Simulation summary

## ceria (cerium(IV) oxide), Cl on the O site ($\mathrm{Cl_{O}}$)
r2SCAN results
remark: this charge state isn't settled
nearest-neighbour Cl–Ce distance, charge state 0: 2.60 angstrom
chlorine displacement from the lattice site in the 0 charge state: 0.03 angstrom